DFT results

We ran r2SCAN on RuTa2B2 [No. 127] and found that its mean Bader charge on tantalum atoms is 1.48 e, its mean Bader charge on ruthenium atoms is -0.72 e and its mean Bader charge on boron atoms is -1.13 e.
We ran r2SCAN on WZnMg2N4 [No. 121] and found that its mean Bader charge on magnesium atoms is 1.70 e, its mean Bader charge on zinc atoms is 1.12 e, its mean Bader charge on tungsten atoms is 2.47 e and its mean Bader charge on nitrogen atoms is -1.75 e.
We ran r2SCAN on La3Zn2Ge [P-3m1] and found that its mean Bader charge on lanthanum atoms is 1.23 e, its mean Bader charge on zinc atoms is -0.98 e and its mean Bader charge on germanium atoms is -1.73 e.
When K3GeTe3 [No. 15] is calculated with r2SCAN+rVV10, the mean Bader charge on potassium atoms is 0.80 e, the mean Bader charge on germanium atoms is 0.36 e and the mean Bader charge on tellurium atoms is -0.92 e.
When GaCaSbO5 [No. 15] is calculated with r2SCAN, the mean Bader charge on calcium atoms is 1.65 e, the mean Bader charge on gallium atoms is 1.95 e, the mean Bader charge on antimony atoms is 3.13 e and the mean Bader charge on oxygen atoms is -1.34 e.
We ran r2SCAN on In2AuTi3 [No. 123] and found that its mean Bader charge on titanium atoms is 1.07 e, its mean Bader charge on gold atoms is -1.44 e and its mean Bader charge on indium atoms is -0.89 e.
When La2Pt6Si [C2/m] is calculated with r2SCAN, the mean Bader charge on lanthanum atoms is 1.66 e, the mean Bader charge on platinum atoms is -0.76 e and the mean Bader charge on silicon atoms is 1.25 e.
When AlLiK2Cl6 [No. 225] is calculated with r2SCAN, the mean Bader charge on potassium atoms is 0.89 e, the mean Bader charge on lithium atoms is 0.92 e, the mean Bader charge on aluminum atoms is 2.48 e and the mean Bader charge on chlorine atoms is -0.86 e.
We ran r2SCAN on Sn2Pd3Mg [No. 12] and found that its mean Bader charge on magnesium atoms is 1.58 e, its mean Bader charge on palladium atoms is -0.81 e and its mean Bader charge on tin atoms is 0.43 e.
We ran r2SCAN on Ag5Zn2Ga5 [C2/m] and found that its mean Bader charge on silver atoms is -0.22 e, its mean Bader charge on zinc atoms is 0.19 e and its mean Bader charge on gallium atoms is 0.14 e.
When IrSrSiO6 [No. 149] is calculated with r2SCAN, the mean Bader charge on strontium atoms is 1.71 e, the mean Bader charge on iridium atoms is 2.25 e, the mean Bader charge on silicon atoms is 3.31 e and the mean Bader charge on oxygen atoms is -1.21 e.
We ran r2SCAN on Ni7Si2P5 [No. 60] and found that its mean Bader charge on nickel atoms is 0.03 e, its mean Bader charge on silicon atoms is 0.51 e and its mean Bader charge on phosphorus atoms is -0.25 e.
When FeAgZn [P4/nmm] is calculated with r2SCAN, the mean Bader charge on iron atoms is 0.07 e, the mean Bader charge on silver atoms is -0.15 e and the mean Bader charge on zinc atoms is 0.08 e.
When ZnPd5Mn2 [No. 55] is calculated with r2SCAN, the mean Bader charge on manganese atoms is 0.93 e, the mean Bader charge on palladium atoms is -0.46 e and the mean Bader charge on zinc atoms is 0.43 e.
We ran r2SCAN+rVV10 on Rb2CdI2Cl2 [Ama2] and found that its mean Bader charge on rubidium atoms is 0.85 e, its mean Bader charge on cadmium atoms is 0.97 e, its mean Bader charge on iodine atoms is -0.61 e and its mean Bader charge on chlorine atoms is -0.73 e.
When Al5ZnRu4 [No. 123] is calculated with r2SCAN, the mean Bader charge on ruthenium atoms is -2.25 e, the mean Bader charge on zinc atoms is -0.62 e and the mean Bader charge on aluminum atoms is 1.92 e.
When Al3AgSr2Ge4 [No. 115] is calculated with r2SCAN, the mean Bader charge on strontium atoms is 1.40 e, the mean Bader charge on silver atoms is -0.34 e, the mean Bader charge on aluminum atoms is 1.43 e and the mean Bader charge on germanium atoms is -1.69 e.
We ran r2SCAN on Zn4Mg2Ba3 [No. 12] and found that its mean Bader charge on barium atoms is 1.09 e, its mean Bader charge on magnesium atoms is 1.05 e and its mean Bader charge on zinc atoms is -1.34 e.
We ran r2SCAN on K2SnB2O6 [No. 166] and found that its mean Bader charge on potassium atoms is 0.86 e, its mean Bader charge on tin atoms is 2.71 e, its mean Bader charge on boron atoms is 2.42 e and its mean Bader charge on oxygen atoms is -1.54 e.
When Zn4Pt15Mn [No. 123] is calculated with r2SCAN, the mean Bader charge on manganese atoms is 1.13 e, the mean Bader charge on platinum atoms is -0.29 e and the mean Bader charge on zinc atoms is 0.81 e.
We ran r2SCAN on Sn4Rh5Sr2 [No. 69] and found that its mean Bader charge on strontium atoms is 1.43 e, its mean Bader charge on rhodium atoms is -0.83 e and its mean Bader charge on tin atoms is 0.32 e.
We ran r2SCAN on Sn2Ag5Mg2 [No. 38] and found that its mean Bader charge on magnesium atoms is 1.52 e, its mean Bader charge on silver atoms is -0.48 e and its mean Bader charge on tin atoms is -0.32 e.
When Al2Pd8Mg [No. 71] is calculated with r2SCAN, the mean Bader charge on magnesium atoms is 1.61 e, the mean Bader charge on palladium atoms is -0.68 e and the mean Bader charge on aluminum atoms is 1.91 e.
We ran r2SCAN+rVV10 on BaNa2GeTe4 [No. 121] and found that its mean Bader charge on sodium atoms is 0.85 e, its mean Bader charge on barium atoms is 1.38 e, its mean Bader charge on germanium atoms is 0.44 e and its mean Bader charge on tellurium atoms is -0.88 e.
We ran r2SCAN on SnGa2Au4Sr [No. 166] and found that its mean Bader charge on strontium atoms is 1.45 e, its mean Bader charge on gold atoms is -0.81 e, its mean Bader charge on gallium atoms is 0.56 e and its mean Bader charge on tin atoms is 0.67 e.
We ran r2SCAN on La2RhGa8 [P4/mmm] and found that its mean Bader charge on lanthanum atoms is 1.25 e, its mean Bader charge on rhodium atoms is -1.04 e and its mean Bader charge on gallium atoms is -0.18 e.
We ran r2SCAN on MoSr3O6 [No. 14] and found that its mean Bader charge on strontium atoms is 1.61 e, its mean Bader charge on molybdenum atoms is 2.89 e and its mean Bader charge on oxygen atoms is -1.29 e.
When ZrNi2 [Cmcm] is calculated with r2SCAN, the mean Bader charge on zirconium atoms is 1.55 e and the mean Bader charge on nickel atoms is -0.78 e.
When Ca6RuO8 [Fm-3m] is calculated with r2SCAN, the mean Bader charge on calcium atoms is 1.54 e, the mean Bader charge on ruthenium atoms is 1.73 e and the mean Bader charge on oxygen atoms is -1.37 e.
When Ni5SiS2 [I4/mmm] is calculated with r2SCAN+rVV10, the mean Bader charge on nickel atoms is 0.10 e, the mean Bader charge on silicon atoms is 0.47 e and the mean Bader charge on sulfur atoms is -0.49 e.
When SnCa2SrS4 [No. 10] is calculated with r2SCAN+rVV10, the mean Bader charge on strontium atoms is 1.51 e, the mean Bader charge on calcium atoms is 1.52 e, the mean Bader charge on tin atoms is 1.06 e and the mean Bader charge on sulfur atoms is -1.40 e.
When BiPbAgCl6 [No. 163] is calculated with r2SCAN+rVV10, the mean Bader charge on silver atoms is 0.63 e, the mean Bader charge on lead atoms is 1.37 e, the mean Bader charge on bismuth atoms is 1.77 e and the mean Bader charge on chlorine atoms is -0.63 e.